DFT results

Task: estimate the PBE0-D3(BJ) on r2SCAN+rVV10 geometries result for the reaction Si-C + H2O → Si-OH + H-C of one molecule with one Si-C bond in hydrogenated a-SiC containing 42 atom % H (Si40C44H60 supercell) (single typical site, bond length 1.86 Å, target Si coordination: 1 H and 3 C, leaving C coordination: 4 Si, angles to the bond at C: 95°, 104°, 109°) (remark: the glass is a bond-switching model).
Answer: calculated zone-center band gap of the bare supercell before adding the molecule 4.47 eV, calculated supercell band gap at Γ with the unreacted molecule nearby 4.46 eV, calculated band gap E_g at Γ for the transition structure 4.43 eV and calculated product-state energy gap of the cell at the Gamma point 4.47 eV

Task: estimate the PBE0-D3(BJ) on r2SCAN+rVV10 geometries result for the reaction Al-O + NH3 → Al-NH2 + H-O of one molecule with one Al-O bond in amorphous Al2O3 (at one 1.82 Å bond picked as typical, with the attacked Al bonded to 5 O, and the leaving O to 3 Al at angles of 118° and 132° to the bond) (remark: a learned potential made the glass; the attacked bond doesn't fully break).
Answer: calculated band gap E_g at Γ for the transition structure 5.95 eV and calculated product-state energy gap of the cell at the Gamma point 5.83 eV

Task: estimate the PBE0-D3(BJ) on r2SCAN+rVV10 geometries result for the reaction Si-O + HF → Si-F + H-O of one molecule with one Si-O bond in SiOₓ (amorphous, x = 1.75, cell formula Si40O70) (for cleavage of one 1.63 Å bond selected for a low transition-state energy, where the attacked Si has 4 O neighbors and the departing O has 2 Si neighbors, with an Si–O–Si angle of 119°) (remark: the glass is a bond-switching model).
Answer: calculated zone-center band gap of the bare supercell before adding the molecule 6.75 eV and calculated supercell band gap at Γ with the unreacted molecule nearby 6.82 eV

Task: estimate the r2SCAN+rVV10 result for the reaction Si-O + H2O → Si-OH + H-O of one molecule with one Si-O bond in amorphous SiOₓ with x = 1.5 (modelled as Si44O66) (at one 1.64 Å bond picked as typical, with the attacked Si bonded to 4 O, and the leaving O to 2 Si at an angle of 124° to the bond) (remark: the glass is a bond-switching model; the highest of 2 saddles; a higher saddle may lie on the way).
Answer: calculated band gap E_g at Γ for the transition structure 3.34 eV

Q: What does PBE0-D3(BJ) on r2SCAN+rVV10 geometries give for the reaction Si-O + H2 → Si-H + H-O of one molecule with one Si-O bond in 7 at.% F-doped silica glass (SiOF) modeled as Si36F8O68 (single site selected for low E_TS, d(Si–O) = 1.62 Å, θ(Si–O–Si) = 122°, attacked Si bonded to 1 F + 3 O, leaving O to 2 Si) (remark: the glass is a bond-switching model)?
A: The calculated zone-center band gap of the bare supercell before adding the molecule is 8.41 eV, the calculated supercell band gap at Γ with the unreacted molecule nearby is 8.45 eV, the calculated band gap E_g at Γ for the transition structure is 7.91 eV and the calculated product-state energy gap of the cell at the Gamma point is 8.42 eV.

Task: estimate the PBE0-D3(BJ) on r2SCAN+rVV10 geometries result for the reaction Hf-O + NH3 → Hf-NH2 + H-O of one molecule with one Hf-O bond in HfO2 with an amorphous structure (at one representative 2.2 Å Hf–O bond, attacked Hf coordinated by 6 O, leaving O by 4 Hf at 99°, 102° and 105° to that bond) (remark: a learned potential made the glass).
Answer: calculated zone-center band gap of the bare supercell before adding the molecule 6.44 eV and calculated supercell band gap at Γ with the unreacted molecule nearby 6.44 eV

Q: What does PBE0-D3(BJ) on r2SCAN+rVV10 geometries give for the reaction Si-N + HCl → Si-Cl + H-N of one molecule with one Si-N bond in a-SiCN:H with 39 at.% H (modeled as Si36N22C28H54) (single site selected for low TS energy: bond length 1.77 Å, attacked Si bound to 2 N and 2 C, leaving N bound to 1 H and 2 Si at 116° and 118° to the breaking bond) (remark: the glass is a bond-switching model)?
A: The calculated zone-center band gap of the bare supercell before adding the molecule is 5.49 eV.

Q: What does PBE0-D3(BJ) on r2SCAN+rVV10 geometries give for the reaction Nb-O + H2O → Nb-OH + H-O of one molecule with one Nb-O bond in Nb2O5 with an amorphous structure (single site chosen for a low-energy TS and product: bond length 1.86 Å, Nb under attack bound to 5 O, departing O bound to 2 Nb with a bond angle of 110°) (remark: a learned potential made the glass)?
A: The calculated zone-center band gap of the bare supercell before adding the molecule is 4.89 eV and the calculated supercell band gap at Γ with the unreacted molecule nearby is 4.86 eV.